Simulation summary

| compound | space group | functional | largest atomic moment [μB] | magnetisation [T] | lead of parallel spins over the best other order [meV per magnetic atom] |
|---|---|---|---|---|---|
| Ag2FeGeS4 | Pmn21 | r2SCAN | 3.25 | 0.00 | -5 |